First-principles data

HCOOH adsorbed on amorphous SiO2 (OSiMe3: 2.1 nm⁻², OH: 2.1 nm⁻²), coverage 0.69 per nm², reacted: C2H5O2 (with CH3 from the surface, on Si) by rev-vdW-DF2//r²SCAN+rVV10 (remark: not checked against measurements; one small patch, and a learned potential made the glass; the surface is metastable, as it has a lower form; other products may be lower) → reactive adsorption energy from the gas (negative if exothermic) -1.14 eV
NF3 adsorbate on a bare silicon (100) substrate, p(2×2) buckled-dimer surface, coverage 0.85 per nm², reacted: split into N (on Si) and 3 × F (on Si), 3 F-N bonds opened by HSE06-D3//r²SCAN+rVV10 (remark: the same calculation in r2SCAN+rVV10 missed its lab check; other products may be lower) → reactive adsorption energy from the gas (negative if exothermic) -13.02 eV
H2S adsorbed on the clean m-HfO2(-111) surface, coverage 0.76 per nm², reacted: split into SH (on Hf) and H (on O), 1 S-H bond opened by RPBE-D3//r²SCAN+rVV10 (remark: not checked against measurements; other products may be lower) → reactive adsorption energy from the gas (negative if exothermic) -1.24 eV